DFT results

Calculations on an As vacancy with added H near the interface of Al2O3 on cation-terminated In0.5Ga0.5As(001) (2.0 Å below interface 1 on the In0.5Ga0.5As side, top Al2O3/cation-terminated In0.5Ga0.5As(001) interface) with HISS (remark: one site in one model; a metastable level in HSE06; the passivant doesn't stay bonded at the defect; includes a wider rearrangement of the stack; its depth differs with its charge; the same calculation in HSE06 missed its lab check) yield a defect transition level (+2/+1) above E_V of In0.5Ga0.5As of 0.67 eV and a defect transition level (+1/0) above E_V of In0.5Ga0.5As of 0.03 eV.
With r2SCAN+rVV10, we obtain for the reaction CH3* + H* → CH4(g) (recombinative desorption) at two bonded surface atoms (In-CH3 and P-H) on otherwise clean InP(111)A 2×2 surface (cell cross-section 1.80 nm² parallel to the surface) an E_ZPE(TS) − E_ZPE(initial state) of -0.10 eV and a change in the reaction energy on including ZPE, with the products fully separated of 0.04 eV.
With RPBE on r2SCAN+rVV10 geometries, we obtain for a shorted capacitor of wurtzite ZnO (0001) between Ti-ended TiC(111) electrodes (8 cation planes thick, rock-salt TiC strained to fit the film, single domain) (remark: the same calculation in r2SCAN+rVV10 missed its lab check; the electrode is strained by up to 5.7%; an interface reacted; sensitive to the k-mesh; a band edge is near the Fermi level in r2SCAN+rVV10, so carriers may spill into the film; includes any change in the interface's bonding) an electron barrier change ΔΦ_n upon polarization switching (away from the electrode minus toward it) of -1.42 eV.
With rev-vdW-DF2, we obtain for subsurface F interstitial in Ru/Si-terminated RuSi(110) with the CsCl structure (weakest-bound F at 5.5 atoms/nm² (4/cell), most stable site at 2.15–4.3 Å depth, others still adsorbed) (remark: a host atom moved far off its site; metastable, as a structure with a displaced host atom lies lower) a frozen-host frequency of the lowest-lying of the three vibrational modes of the fluorine atom of 192 cm⁻¹, an intermediate frequency among the three frozen-host vibrational modes of the fluorine atom of 254 cm⁻¹ and a frequency ν of the stiffest of the three localized F modes with the host held fixed of 348 cm⁻¹.
Calculations on CH2CCHC* → CHCCHC* + H* on Ir(100) with rev-vdW-DF2 yield a stretched C-H bond length in the TS geometry (bond breaking) of 1.46 Å, a TS imaginary mode frequency with a frozen slab (absolute value) of 712 cm⁻¹, a net Bader charge of the adsorbate at the transition state of -0.60 e and an E_ZPE(TS) − E_ZPE(IS) of -0.11 eV.
With r2SCAN+rVV10, we obtain for a vacant O site near the amorphous Al2O3/monolayer WSe2 interface (d = 2.5 Å from interface 2 into a-Al2O3, local coordination 3 × Al) (remark: one site in one model; one charge is only metastable; the same calculation in HSE06 missed its lab check) an E(+1/0) − E_v, 1L-WSe2 of -0.19 eV.
Calculations on a Zn atom (bonded to 4 O; 3.87 Å from the defect) at an O vacancy holding two H (charge +2; as one H on metal and a hydroxyl; the missing O was bonded to 2 In, 1 Ga and 1 Zn; nearest metals In at 2.2 Å, Zn at 2.2 Å, In at 2.3 Å, Ga at 2.3 Å and In at 3.4 Å) in amorphous 5:1:3 indium-gallium-zinc oxide with HSE06 on r2SCAN geometries (remark: such values missed their lab check; a learned potential made the glass) yield a QCC C_Q for Zn-67 of 28.1 MHz.
With harmonic transition-state theory on rev-vdW-DF2, we obtain for the reaction Al(C2H5)3* → Al(C2H5)2* + C2H5* on Al/Sc-terminated Al3Sc(111) precovered with 2.5 (MeCp) per nm² (2.03 nm² of surface per periodic cell) (remark: this method missed its lab check on clean surfaces' barriers; the layer rearranges into a higher form than its reference, and a lower one may exist; may include a further rebuilding of the surface; any barrier to entering the layer is left out; may be too fast, as any rise to the separated fragments isn't counted) a log₁₀ of the reaction probability per gas-surface collision at 300 °C, without blocking by the layer of -10.2.
With LAK on r2SCAN geometries, we obtain for an O atom (bonded to 1 In, 1 Ga and 1 Zn; 3.94 Å from the defect) at an O vacancy (charge +2; the missing O was bonded to 1 In and 2 Ga; nearest metals Ga at 1.7 Å, Ga at 2.2 Å, In at 2.3 Å, Zn at 3.1 Å and In at 3.3 Å) in amorphous In-Ga-Zn oxide (In:Ga:Zn = 2:1:1) (remark: such values missed their lab check; a learned potential made the glass; includes a lasting rearrangement of the glass) a C_Q(¹⁷O) of 5.52 MHz.
Calculations on decohesion between adjacent (0001) planes in platinum cobaltate (space group R-3m, #166) (delafossite structure, interplanar spacing 2.00 Å at the cleavage plane, asymmetric O/Pt terminations) with r2SCAN (remark: r2SCAN probably overstates the clean faces' magnetism) yield an energy per unit area to pull the two half-crystals rigidly apart by 0.15 Å of 0.287 J m⁻², an energy per unit area to pull the two half-crystals rigidly apart by 0.3 Å of 0.895 J m⁻², an energy per unit area to pull the two half-crystals rigidly apart by 0.36 Å of 1.170 J m⁻², an energy per unit area to pull the two half-crystals rigidly apart by 0.45 Å of 1.580 J m⁻², an energy per unit area to pull the two half-crystals rigidly apart by 0.6 Å of 2.222 J m⁻² and an energy per unit area to pull the two half-crystals rigidly apart by 0.8 Å of 2.916 J m⁻².
With HSE06, we obtain for the (S_O–F_O) defect complex in α-quartz silicon(IV) oxide (space group P3221, #154) (charge 0, spin 1/2, about C1 symmetry, nucleus: S with 2 Si at 2.07 to 2.11 Å, part of the defect, 2.11 Å from the atom with the most spin) (remark: this charge is never the stable one; the isotropic part lacks core polarization) a ³³S principal hyperfine coupling constant of smallest magnitude of -5.21 MHz, a ³³S A-tensor eigenvalue with the middle absolute value of -5.68 MHz and a largest-magnitude principal component of A(³³S) of 42.4 MHz.
With LDA, we obtain for the tetragonal P42/nmc phase of HfO2 with 3.12% of the O sublattice left vacant without charge compensation (Hf32O62 supercell in its lowest-energy orientation, clamped to the 0% biaxially strained (111) plane of the polar phase) (remark: the same calculation in r2SCAN+rVV10 missed its lab check) an energy above the polar Pca2_1 film of 62.8 meV per formula unit.
Calculations on an ordered monolayer of C6H6O (R-OH → RO* + ½ H2, R = phenyl) on (0001) face of bare ruthenium (4.54 × 10¹⁴ molecules/cm², 2 per cell) with rev-vdW-DF2 (remark: this kind of calculation missed its lab check) yield a monolayer thickness (top atom of the uncoated surface to top atom of the molecules, excluding H) of 4.9 Å.
Calculations on the Rh_Sb defect in rhombohedral diantimony tritelluride (space group R-3m, #166) (Δμ_i = 0 for all elements, relative to the elemental phases) with rev-vdW-DF2 with HSE06 band edges (remark: an unsure finite-size correction; not checked against measurements) yield a formation energy with the Fermi level at midgap of -0.05 eV and a thermodynamically stable charge state at E_F = E_VBM + E_g/2 of 0.00 e.
With r2SCAN-D4/SMD//B3LYP-D4 with no outer waters, we obtain for the aqueous conversion of [Ce(C2H5O7P2)(OH)(H2O)4] (dodecahedral, singlet, ligand bound by 3 phosphoryl O, protonated at alcohol O and phosphoryl O) to [Ce(C2H5O7P2)(OH)(H2O)4] (square antiprismatic, singlet, ligand bound by 1 alcohol O and 2 phosphoryl O, protonated at phosphoryl O ×2) (ligand, in any protonation state: 1-hydroxyethane-1,1-diphosphonate) (remark: not checked against measurements) a standard free energy change ΔG° at 25 °C of -1.9 kJ mol⁻¹.
With HSE06, we obtain for interstitial H near the Ge(001)/HfO2 interface (0.2 Å into the amorphous HfO2 from interface 1, the upper (001) face of Ge against HfO2, bonded to 1 O at charge +1, bonded to 1 O at charge -1, Fermi level at the VBM of Ge, against H2 molecules) (remark: one site in one model; includes a wider rearrangement of the stack; not converged with the cell's size; not checked against measurements) a formation energy (q = +1) of -1.27 eV.
Calculations on silicon cluster Si(SiH3)2(OH)-H: Si-H cleavage by aqueous HF2⁻ with NH4⁺ (3 additional explicit water molecules, 1 M preassociated etchant, associative pathway) with r2SCAN-D4/SMD//B3LYP-D4 (remark: this method missed its lab check) yield a free energy of the pre-reaction complex with respect to the isolated reactants at 25 °C of 18.9 kJ mol⁻¹, a Gibbs free energy of the first transition state (Si-F bond formation and 2 H transfers) relative to the separated reactants at 25 °C of 55.6 kJ mol⁻¹, a relative Gibbs energy of the intermediate adduct (25 °C, separated reactants taken as zero) of 41.0 kJ mol⁻¹, a ΔG(separated reactants → TS2) for Si–H bond cleavage with transfer of H at 25 °C of 48.6 kJ mol⁻¹ and a ΔG of the product complex vs. separated reactants (25 °C) of -67.2 kJ mol⁻¹.
With LAK on r2SCAN geometries, we obtain for an In atom (bonded to 6 O; 3.65 Å from the defect) at an O vacancy (charge 0; the missing O was bonded to 1 In and 2 Zn; nearest metals In at 1.3 Å, Zn at 1.7 Å, Zn at 2.7 Å, Zn at 2.8 Å and Zn at 3.2 Å) in amorphous 5:1:6 indium-gallium-zinc oxide (remark: such values missed their lab check, which had only other elements; a learned potential made the glass; includes a lasting rearrangement of the glass) a ¹¹⁵In nuclear quadrupole coupling constant (C_Q) of -136 MHz.
With r2SCAN, we obtain for wurtzite AlN with Li on 12.5% of the cation sites and Ta on 12.5% of the cation sites (stress-free, one quasi-random Al36Li6Ta6N48 cell, uniform polarization reversal through the layered hexagonal structure) (remark: the same calculation in r2SCAN+rVV10 missed its lab check; real films switch at far lower fields) an intrinsic coercive field from the maximum slope of the switching path, forward of 10.1 MV/cm and an intrinsic E_c from the steepest slope of the path (backward) of 22.4 MV/cm.
Calculations on an O atom (neighbours Zn at 2.04 Å (which has 4 O), In at 2.07 Å (5 O), In at 2.16 Å (6 O), In at 2.52 Å (6 O); 2.38 Å from the defect) at an O vacancy (charge +2; the missing O was bonded to 4 In; nearest metals In at 2.4 Å, In at 2.4 Å, In at 2.5 Å, In at 2.6 Å and Zn at 3.7 Å) in amorphous indium zinc oxide with an atomic In:Zn ratio of 5:1 with r2SCAN with half a core hole (remark: such values missed their lab check; a learned potential made the glass) yield an O K-edge NEXAFS onset shift referenced to the same atom without the defect of -0.69 eV and an O K-edge XAS centroid shift vs. the same atom in the defect-free structure of -0.31 eV.
With r2SCAN, we obtain for decohesion between adjacent (111) planes in boron monoarsenide (space group F-43m, #216) (cleaved between atomic layers 2.07 Å apart, one surface B-terminated and the other As-terminated) an energy per unit area to pull the two half-crystals rigidly apart by 0.15 Å of 0.159 J m⁻², an energy per unit area to pull the two half-crystals rigidly apart by 0.3 Å of 0.521 J m⁻², an energy per unit area to pull the two half-crystals rigidly apart by 0.45 Å of 0.971 J m⁻², an energy per unit area to pull the two half-crystals rigidly apart by 0.54 Å of 1.255 J m⁻², an energy per unit area to pull the two half-crystals rigidly apart by 0.6 Å of 1.445 J m⁻² and an energy per unit area to pull the two half-crystals rigidly apart by 0.8 Å of 2.062 J m⁻².
Calculations on Ge on Al's site next to Zr on Al's site in wurtzite AlN (space group P63mc) (charge -1, spin 1/2, about Cs symmetry, nucleus: Al with 4 N at 1.87 to 1.90 Å, 3.01 Å from the atom with the most spin, mean of 2 alike) with PBEsol on HSE06 geometries yield a ²⁷Al quadrupolar coupling constant of -2.74 MHz and a net unpaired spin inside the atomic Voronoi polyhedron of 0.029 electrons.
Calculations on 2H-phase MoTe2 (P63/mmc) with 4.17% Nb-for-Mo substitution (dopant concentration 5.4×10²⁰ cm⁻³) (neutral impurities arranged periodically in the bulk layered host, at the pure host's r2SCAN+rVV10 lattice constants) with r2SCAN on r2SCAN+rVV10 geometries (remark: not checked against measurements) yield a difference in Fermi level depth in the valence band (with SOC minus without, undoped host, rigid bands, equal hole count) of -0.018 eV.
With r2SCAN, we obtain for substitutional Mg on Cu sites at the (112)[1-10] symmetric tilt grain boundary of θ-phase CuAl2 (solute on the Cu site 1.5 Å away from the interface plane, boundary area of 0.83 nm² per solute atom) (remark: not checked against measurements) a segregation energy from substitutional solution in the CuAl2 bulk (negative when the solute is bound) of -0.30 eV.
Calculations on the reaction SiHMe3 → SiMe3* + H* (dissociative adsorption) on clean (111) surface of Al (cell cross-section 1.10 nm² parallel to the surface) with transition-state theory on rev-vdW-DF2//r2SCAN+rVV10 (remark: r2SCAN+rVV10 missed its lab check on barriers) yield a log10 of the number of barrier crossings per second per free site from the gas at 1 Torr, 100 °C of -3.2, a log10 of the number of barrier crossings per second per free site from the gas at 1 Torr, 200 °C of -2.2, a log10 of the number of barrier crossings per second per free site from the gas at 1 Torr, 300 °C of -1.5, a log10 of the number of barrier crossings per second per free site from the gas at 1 Torr, 400 °C of -1.0, a lg(k/s⁻¹), adsorbed state → TS, at 100 °C of 3.0 and a lg(k/s⁻¹), adsorbed state → TS, at 200 °C of 5.0.
Calculations on the gas-phase ligand exchange WH(O)F3 + BH3 → WH2(O)F2 + BH2F with PW6B95-D3(BJ)//ωB97X-D3(BJ) (remark: not checked against measurements) yield a molar reaction enthalpy Δ_rH at T = 298 K of -36.4 kJ mol⁻¹.
Calculations on the Er_Hf defect in monoclinic hafnium(IV) oxide (q = -1, defect density 1×10²⁰ cm⁻³, without phonon-carrier scattering, orientational average) with r2SCAN + T-matrix and Boltzmann transport (remark: this method missed its lab check on dopants that give free carriers; the defect's scattering is probably a little low; the host's anharmonic force constants fit less well than usual) yield a lattice thermal conductivity suppression (1 − κ_L/κ_L,0) at room temperature of 3.1 % and an added lattice thermal resistivity Δ(1/κ_L) at room temperature of 2.5 m K/kW.
Calculations on migration of the Sn_Zr–V_Zr pair in rock-salt zirconium(III) nitride (path: the lowest for long-range travel) with RPBE (remark: a rival form or path lies close; not checked against measurements) yield an activation volume for migration (positive when the barrier increases with pressure) of 11.1 Å³, a dE_m/dε for in-plane biaxial strain, (001) plane (ε > 0 in tension, min. over orientations) of -291 meV/%, a maximum ∂E_m/∂ε_biax over orientations, (001) plane, tensile strain positive of -240 meV/%, a smallest signed change in migration barrier per unit tensile strain over all orientations, uniaxial stress along [100] of -120 meV/% and a maximum strain derivative of the migration barrier over orientations, uniaxial stress along [100] (tensile strain positive) of -78 meV/%.
With r2SCAN+rVV10//rev-vdW-DF2, we obtain for the reaction Si2H6* → 2 SiH3* on Si-terminated tetragonal WSi2(112) precovered with 14.5 Si per nm² (1.24 nm² of surface per periodic cell) (remark: the same calculation in rev-vdW-DF2 missed its lab check on clean surfaces' barriers; the surface itself rearranges; the layer rearranges into a lower form than its reference; the search may have missed a lower arrangement of the layer) a reverse reaction barrier with respect to separately adsorbed products of 2.71 eV.
With HISS, we obtain for Re on Mg's site in MgO (space group Fm-3m) (net spin 2 μB at charge +3 and 3 μB at charge +2) (remark: such values missed their lab check) a Franck–Condon energy E_FC in final charge state +3, from the ground-state geometry of initial charge state +2 of 1.27 eV, a S_HR in charge state +3, from the geometry of charge state +2 of 15, an effective phonon energy ħΩ in charge state +3, along the +3/+2 configuration coordinate of 82 meV, a Franck–Condon energy E_FC in final charge state +2, from the ground-state geometry of initial charge state +3 of 1.30 eV, a S_HR in charge state +2, from the geometry of charge state +3 of 16 and an effective phonon energy ħΩ in charge state +2, along the +3/+2 configuration coordinate of 79 meV.
With RPBE//r2SCAN+rVV10, we obtain for the removal of one surface atom as Pd(g) on Cl-covered Pd(111) at a coverage of 3.8 Cl atoms/nm², starting from the clean surface (simulation cell with a 0.79 nm² cross-section parallel to the surface) (remark: not checked against measurements; an upper bound; its electronic state is in doubt; r2SCAN+rVV10's magnetism here may be an artefact) a removal energy of the most easily removed site found, with surface species providing any ligands of 3.52 eV.
With PBEsol ΔSCF on HSE06 geometries, we obtain for an added O atom (bonded to 2 Si at 1.64 Å with an angle of 122°; 3.6 Å into the amorphous Si4O5N2 from the interface) at an N dangling bond (backed by two Si) with O in place of the N (charge 0; 3.6 Å into the amorphous Si4O5N2 from the interface) in a stack of Si4O5N2-covered Si(001) (remark: atoms' shifts narrowly missed their lab check; one small model of the interface) an O 1s core-electron binding energy shift (ΔCEBE), zeroed at the interior average of the amorphous Si4O5N2 film without the defect of -0.32 eV, an initial-state part of ΔE_B(O 1s) w.r.t. the mean E_B of interior sites in amorphous Si4O5N2 with the defect absent of -0.17 eV and an O 1s binding energy shift arising from final-state effects, relative to the average line inside the amorphous Si4O5N2 in the absence of the defect of -0.15 eV.